First-principles data

crystal	symmetry	case	method	remark	surface formation energy [J m⁻²]
HgZn4SeTe4	R3m	(11-20) surface, 4.3 Å film	PBEsol	-	0.22
SrMgPd2	R-3m, No. 166	(11-20)-oriented surface, 6.8 Å film	LDA	doubtful: it includes the strain energy of another functional's geometry	1.06
Sc5Ag4Zn	P4/mmm, No. 123	(101)-oriented surface, 9.9 Å film	HSE06	doubtful: it includes the strain energy of another functional's geometry	1.47
KHfO3	C2/c, No. 15	(010)-oriented surface, 11.4 Å film	PBEsol	-	1.30